Simulation summary

Within r2SCAN+rVV10, BiSeI (No. 36) is found to have a net spin moment of 0.00 Bohr magnetons per atom.
Pb4TeBr6 (Cm) was studied in r2SCAN+rVV10, where its net spin moment equals 0.00 Bohr magnetons per atom.
VSiB (No. 63) was studied in DFT-r2SCAN, where its net spin moment equals 0.00 Bohr magnetons per atom.
Ti2Mo3Si3 (No. 87) was studied in r2SCAN+rVV10, where its net spin moment equals 0.00 Bohr magnetons per atom.
Within DFT (LDA), SrB2S4 (No. 9) is found to have a net spin moment of 0.00 Bohr magnetons per atom.
LiBiO2 (No. 11) was studied in r2SCAN+D4, where its net spin moment equals 0.00 Bohr magnetons per atom.
NaAgBr2 (No. 123) was studied in r2SCAN+rVV10, where its net spin moment equals 0.00 Bohr magnetons per atom.
Within r2SCAN+rVV10, HgIn4P4S (No. 160) is found to have a net spin moment of 0.00 Bohr magnetons per atom.
Within DFT-r2SCAN, Li2IrN (No. 123) is found to have a net spin moment of 0.00 Bohr magnetons per atom.
Within r2SCAN+rVV10, Ba4OBr3Cl3 (P63mc) is found to have a net spin moment of 0.00 Bohr magnetons per atom.
Li5AsO5 (No. 12) was studied in DFT-r2SCAN, where its net spin moment equals 0.00 Bohr magnetons per atom.
Within DFT-r2SCAN, ReSi2 (No. 139) is found to have a net spin moment of 0.00 Bohr magnetons per atom.